In experiments on Cs3Bi2I6Cl3 (P-3m1), the optical gap is 2.07 eV. Cs3Bi2I6Cl3 (P-3m1) was studied in r2SCAN0, where its computed band gap equals 3.6 eV.